First-principles data

With optB86b-vdW, we obtain for VCo in Pm-3m (remark: without LO-TO splitting) a highest optical phonon frequency at Γ of 199 cm-1. With PET-OMAD-S (machine-learned potential), we obtain for HfTi2Ru3 in P4/mmm (remark: without LO-TO splitting) a highest optical phonon frequency at Γ of 358 cm-1. Calculations on BaO$_2$Zn in P3$_1$21 with DFT (PBEsol) (remark: without LO-TO splitting) yield a highest optical phonon frequency at Γ of 616 cm-1. With DFT (PBEsol), we obtain for Ca$_2$Cl$_6$InNa in R3 (remark: without LO-TO splitting) a highest optical phonon frequency at Γ of 250 cm-1. Calculations on Ag$_5$F$_8$In in C2/m with DFT (r2SCAN) (remark: without LO-TO splitting) yield a highest optical phonon frequency at Γ of 463 cm-1. With DFT (r2SCAN), we obtain for F$_6$GeSr in Fm$\bar{3}$m (-2.4% biaxial strain in the (111) plane) (remark: without LO-TO splitting) a highest optical phonon frequency at Γ of 667 cm-1. Calculations on CdCl$_6$CsY in P312 (on the lattice of CsYCdBr6) with DFT (r2SCAN) (remark: without LO-TO splitting) yield a highest optical phonon frequency at Γ of 243 cm-1. Calculations on Ru$_3$Sc$_2$Ta in P4/mmm (on the lattice of TaTi2Ru3) with DFT (r2SCAN) (remark: without LO-TO splitting) yield a highest optical phonon frequency at Γ of 364 cm-1. Calculations on Cs2MgBrClI2 in Immm with r2SCAN+D4 (remark: without LO-TO splitting) yield a highest optical phonon frequency at Γ of 203 cm-1. With Stillinger-Weber (force field), we obtain for Cd$_3$HgTe$_4$ in Amm2 (remark: without LO-TO splitting) a highest optical phonon frequency at Γ of 201 cm-1. With r2SCAN+D3(BJ), we obtain for HfSe$_2$SnTe$_2$ in C2/m (-1% biaxial strain in the (100) plane) (remark: doubtful: it relaxed to a cell whose proportions differ from the given one's by over 8%; without LO-TO splitting) a highest optical phonon frequency at Γ of 208 cm-1. Calculations on Li5AgCu4 in Cmmm (-1.5% uniaxial strain along [100]) with DFT (PBEsol) (remark: without LO-TO splitting) yield a highest optical phonon frequency at Γ of 454 cm-1. Calculations on CdH$_5$KNa$_2$ in Immm (on the lattice of KNa2MgH5) with DFT (PBEsol) (remark: without LO-TO splitting) yield a highest optical phonon frequency at Γ of 1476 cm-1. Calculations on Al$_2$As$_2$GaInSb$_2$ in Cm (+2.4% uniaxial strain along [010]) with hybrid DFT (HSE06) (remark: without LO-TO splitting) yield a highest optical phonon frequency at Γ of 339 cm-1. With DFT (r2SCAN), we obtain for Cd$_4$Mg$_2$S$_3$Se$_3$ in Cm (remark: without LO-TO splitting) a highest optical phonon frequency at Γ of 293 cm-1. Calculations on KO$_3$Ta in Pm$\bar{3}$m (+1.2% uniaxial strain along [001]) with DFT (r2SCAN) (remark: without LO-TO splitting) yield a highest optical phonon frequency at Γ of 531 cm-1. As measured, unstrained KO3Ta (cubic perovskite, Pm-3m) has a highest zone-centre phonon of 838 cm⁻¹ (232 K, infrared reflectance).